Computed values

ordered Al0.25Ga0.75O [C2, #5] by DFT (r2SCAN) (remark: doubtful) => hole mass (harmonic mean over directions) 0.739 m_e
Ba2La2NaAgS6 [Amm2] by AM05 => hole mass (harmonic mean over directions) 0.820 m_e
Li2LaRhO4 [P2/m, #10] by DFT (r2SCAN) => hole mass (harmonic mean over directions) 3.714 m_e
Zn6S3TeSe2 [C2] by DFT (LDA) => hole mass (harmonic mean over directions) 0.274 m_e
LiSb3O4F2 [Amm2] by DFT (r2SCAN) (remark: doubtful) => hole mass (harmonic mean over directions) 2.196 m_e
CaCd3ZnTe5 [R3m, #160] by DFT (r2SCAN) => hole mass (harmonic mean over directions) 0.401 m_e
Li2PbS3 [Imm2, #44] by DFT (r2SCAN) (remark: doubtful: two programs disagree under PBEsol) => hole mass (harmonic mean over directions) 0.858 m_e
ordered In0.25Al0.75Sb [P-4m2, #115] by DFT (LDA) => hole mass (harmonic mean over directions) 0.146 m_e